orthorhombic rhodium orthovanadate (space group Cmm2), species: H2 by r2SCAN meta-GGA => exothermicity of the H2 uptake reaction 2.06 eV per molecule, H2 uptake by weight in the first reaction step 0.42 %